Computed values

crystal & case & functional & remark & IR intensity per cell with the field normal to the surface [km/mol] \\
\hline
hydroxylated α-cristobalite SiO₂(101) (single silanols, 4.9 OH/nm²) & band of the Si-O stretch of O bonded to Hf and Si (mixed with the Hf-O stretch of O bonded to Hf and Si; one mode per cell) at the reacting site after the step O-Hf(OMe)3* + H2S → O-Hf(OMe)2(SH)* + MeOH (earlier: Hf(OMe)4 monomer binds at O-H and loses OMe as MeOH), 1.6 nm² surface cell & r²SCAN+rVV10 & not checked against measurements; the product may have lower forms & 280 \\